Simulation summary

We ran band alignment in G0W0 (on r²SCAN's bands) on the (111) surface plane of Cs2TeF6 (Fm-3m, cubic) and found that its ionisation energy by G0W0 at the most stable face is 7.36 eV and its electron affinity by G0W0 is -0.11 eV.
When the (001) surface plane of KLiDy2Mo4O16 (C2/c, monoclinic) is calculated with band alignment in G0W0 (on r²SCAN's bands) (remark: 4f levels left out), the ionisation energy by G0W0 at the most stable face is 7.58 eV and the electron affinity by G0W0 is 2.23 eV.